DFT results

rev-vdW-DF2 predicts that the reaction 2 Cu(hfac)(vtms)(g) → Cu(s) + Cu(hfac)2(g) + 2 vtms(g) (hfac: hexafluoroacetylacetonate, vtms: vinyltrimethylsilane, SiC5H12) (remark: this method missed its lab check, putting depositions too far uphill) has a ZPE-uncorrected reaction energy (electronic energies only) of 0.99 eV, a reaction free energy at 200 °C with each gas at 1 bar of 0.09 eV, a reaction free energy at 300 °C with each gas at 1 bar of -0.08 eV and a reaction free energy at 400 °C with each gas at 1 bar of -0.25 eV.

rev-vdW-DF2 predicts that the reaction Mo(CH2CHCH2)Cp(CO)2(g) + 16/3 O3(g) → Mo(s) + 8 CO2(g) + 2 CO(g) + 5 H2(g) (remark: this method missed its lab check, putting depositions too far uphill) has a ZPE-uncorrected reaction energy (electronic energies only) of -36.93 eV, a reaction free energy at 200 °C with each gas at 1 bar of -42.99 eV, a reaction free energy at 300 °C with each gas at 1 bar of -44.10 eV and a reaction free energy at 400 °C with each gas at 1 bar of -45.21 eV.

r2SCAN+rVV10//rev-vdW-DF2 gives the reaction Rh(MeCp)(chd)(g) + 3/2 O3(g) → Rh(s) + cyclo[C(CH2)CHCHCHCH](g) + C6H6(g) + 3/2 O2(g) + 3/2 H2O(g) (chd: 1,3-cyclohexadiene) (remark: this method missed its lab check, putting depositions too far uphill) a ZPE-uncorrected reaction energy (electronic energies only) of -5.01 eV, a reaction free energy at 200 °C with each gas at 1 bar of -6.94 eV, a reaction free energy at 300 °C with each gas at 1 bar of -7.32 eV and a reaction free energy at 400 °C with each gas at 1 bar of -7.70 eV.

RPBE//rev-vdW-DF2 gives the reaction MoOCl4(g) + 7/3 SiH3CH3(g) → MoSi2(s) + 1/3 SiCl3CH3(g) + CO(g) + 3 H2(g) + CH4(g) + 3 HCl(g) (remark: this method missed its lab check, putting depositions too far uphill) a ZPE-uncorrected reaction energy (electronic energies only) of 0.59 eV, a reaction free energy at 200 °C with each gas at 1 bar of -2.51 eV, a reaction free energy at 300 °C with each gas at 1 bar of -3.08 eV and a reaction free energy at 400 °C with each gas at 1 bar of -3.65 eV.

rev-vdW-DF2 predicts that the reaction Pt(PF3)4(g) + 4 O3(g) → Pt(s) + 4 POF3(g) + 4 O2(g) (remark: this method missed its lab check, putting depositions too far uphill) has a ZPE-uncorrected reaction energy (electronic energies only) of -14.67 eV, a reaction free energy at 200 °C with each gas at 1 bar of -16.55 eV, a reaction free energy at 300 °C with each gas at 1 bar of -16.95 eV and a reaction free energy at 400 °C with each gas at 1 bar of -17.32 eV.

r2SCAN+rVV10//rev-vdW-DF2 predicts that the reaction Ni(Me-amd)2(g) + BH3(g) → Ni(s) + BH2N(C(CH3)(NCH3))(CH3)(g) + HMe-amd(g) (HMe-amd: N,N'-dimethylacetamidine, Me-amd: N,N'-dimethylacetamidinate) (remark: this method missed its lab check, putting depositions too far uphill) has a ZPE-uncorrected reaction energy (electronic energies only) of -2.77 eV, a reaction free energy at 200 °C with each gas at 1 bar of -2.62 eV, a reaction free energy at 300 °C with each gas at 1 bar of -2.61 eV and a reaction free energy at 400 °C with each gas at 1 bar of -2.61 eV.

RPBE//rev-vdW-DF2 predicts that the reaction 2 Ni(iPr-amd)2(g) + 7/2 [AlCl3]2(g) + 13/2 H2(g) → Ni2Al3(s) + 4 Al(iPr-amd)Cl2(g) + 13 HCl(g) (iPr-amd: N,N'-diisopropylacetamidinate) (remark: this method missed its lab check, putting depositions too far uphill) has a ZPE-uncorrected reaction energy (electronic energies only) of 3.20 eV, a reaction free energy at 200 °C with each gas at 1 bar of -0.63 eV, a reaction free energy at 300 °C with each gas at 1 bar of -1.41 eV and a reaction free energy at 400 °C with each gas at 1 bar of -2.19 eV.

rev-vdW-DF2 gives the reaction Co(iPr-amd)2(g) + 3/2 chd(g) → Co(s) + 21/2 C2H4(g) + 4 HCN(g) (chd: 1,3-cyclohexadiene, iPr-amd: N,N'-diisopropylacetamidinate) (remark: this method missed its lab check, putting depositions too far uphill) a ZPE-uncorrected reaction energy (electronic energies only) of 12.48 eV, a reaction free energy at 200 °C with each gas at 1 bar of 1.76 eV, a reaction free energy at 300 °C with each gas at 1 bar of -0.23 eV and a reaction free energy at 400 °C with each gas at 1 bar of -2.19 eV.

rev-vdW-DF2 gives the growth of solid Mo5Si3 from vapor-phase reactants (5 Mo(CO)6 + 3 SiH3N(CH3)2 → Mo5Si3 + 3 CH3NCH2↑ + 30 CO↑ + 6 H2↑) (remark: this method missed its lab check, putting depositions too far uphill) a ZPE-uncorrected reaction energy (electronic energies only) of 26.19 eV, a reaction free energy at 200 °C with each gas at 1 bar of 3.32 eV, a reaction free energy at 300 °C with each gas at 1 bar of -0.95 eV and a reaction free energy at 400 °C with each gas at 1 bar of -5.18 eV.

rev-vdW-DF2 gives the reaction Ru(acac)2(CO)2(g) → Ru(s) + 6 CH2CO(g) + H2(g) (acac: acetylacetonate) (remark: this method missed its lab check, putting depositions too far uphill) a ZPE-uncorrected reaction energy (electronic energies only) of 8.76 eV, a reaction free energy at 200 °C with each gas at 1 bar of 3.20 eV, a reaction free energy at 300 °C with each gas at 1 bar of 2.22 eV and a reaction free energy at 400 °C with each gas at 1 bar of 1.23 eV.

RPBE//rev-vdW-DF2 gives the reaction W(C6H6)2(g) + 3 N2H4(g) → W(s) + C6H6(g) + 6 HCN(g) + 6 H2(g) (remark: this method missed its lab check, putting depositions too far uphill) a ZPE-uncorrected reaction energy (electronic energies only) of 3.29 eV, a reaction free energy at 200 °C with each gas at 1 bar of -4.63 eV, a reaction free energy at 300 °C with each gas at 1 bar of -5.93 eV and a reaction free energy at 400 °C with each gas at 1 bar of -7.24 eV.

r2SCAN+rVV10//rev-vdW-DF2 gives the reaction Ru(acac)3(g) + 3 Al(C2H5)3(g) → RuAl(s) + 2 Al(C2H5)2(acac)(g) + 3/4 CHCCCH(g) + 5 C2H4(g) + 2 CO(g) + 21/4 H2(g) (acac: acetylacetonate) (remark: this method missed its lab check, putting depositions too far uphill) a ZPE-uncorrected reaction energy (electronic energies only) of 5.84 eV, a reaction free energy at 200 °C with each gas at 1 bar of -2.68 eV, a reaction free energy at 300 °C with each gas at 1 bar of -4.15 eV and a reaction free energy at 400 °C with each gas at 1 bar of -5.62 eV.

optB88-vdW//rev-vdW-DF2 predicts that the reaction 18/5 CuAl(s) + Al(C2H5)3(g) → 2/5 Cu9Al4(s) + 3/4 Al4C3(s) + 15/4 CH4(g) (remark: this method missed its lab check, putting depositions too far uphill) has a ZPE-uncorrected reaction energy (electronic energies only) of -2.78 eV, a reaction free energy at 200 °C with each gas at 1 bar of -4.30 eV, a reaction free energy at 300 °C with each gas at 1 bar of -4.57 eV and a reaction free energy at 400 °C with each gas at 1 bar of -4.83 eV.

optB88-vdW//rev-vdW-DF2 predicts that the reaction Ti(C6H6)2(g) + 6 Al(CH3)2Cl(g) + 9/2 H2(g) → Al3Ti(s) + 3 Al(CH3)Cl2(g) + 2 C6H6(g) + 9 CH4(g) (remark: this method missed its lab check, putting depositions too far uphill) has a ZPE-uncorrected reaction energy (electronic energies only) of -6.48 eV, a reaction free energy at 200 °C with each gas at 1 bar of -6.20 eV, a reaction free energy at 300 °C with each gas at 1 bar of -6.30 eV and a reaction free energy at 400 °C with each gas at 1 bar of -6.37 eV.

r2SCAN+rVV10//rev-vdW-DF2 predicts that the reaction 1/2 [ScCl3]2(g) + 4 SiH3N(CH3)2(g) → ScSi(s) + 4 CH3NCH2(g) + 3 SiH3Cl(g) + 7/2 H2(g) (remark: this method missed its lab check, putting depositions too far uphill) has a ZPE-uncorrected reaction energy (electronic energies only) of 7.80 eV, a reaction free energy at 200 °C with each gas at 1 bar of 3.32 eV, a reaction free energy at 300 °C with each gas at 1 bar of 2.55 eV and a reaction free energy at 400 °C with each gas at 1 bar of 1.78 eV.

rev-vdW-DF2 gives the reaction NiCl2(g) + 3 SiH2I2(g) → NiSi(s) + 1/2 SiCl4(g) + 3/2 SiI4(g) + 3 H2(g) (remark: this method missed its lab check, putting depositions too far uphill) a ZPE-uncorrected reaction energy (electronic energies only) of -4.21 eV, a reaction free energy at 200 °C with each gas at 1 bar of -4.20 eV, a reaction free energy at 300 °C with each gas at 1 bar of -4.19 eV and a reaction free energy at 400 °C with each gas at 1 bar of -4.18 eV.